Computed values

formula & symmetry & system & method & remark & isotropic ¹¹⁹Sn hyperfine coupling a [MHz] & axial ¹¹⁹Sn hyperfine coupling b (A∥ = a + 2b) [MHz] \\
\hline
tetragonal rutile stannic oxide & - & gallium on the tin site complexed with zinc on the tin site, charge -2, spin 1/2, about Cs symmetry, nucleus: Sn with 6 O at 1.99 to 2.14 Å, 2.14 Å from the atom with the most spin & HSE06 & the isotropic part lacks core polarization & 167 & 7.94 \\
monoclinic HfO2 & P21/c & Nb on Hf's site next to Sn on Hf's site, charge -2, spin 1/2, about C1 symmetry, nucleus: Sn with 3 O at 2.15 to 2.25 Å, part of the defect, 3.22 Å from the atom with the most spin & r2SCAN on HSE06 geometries & the isotropic part lacks core polarization & 423 & -1.03 \\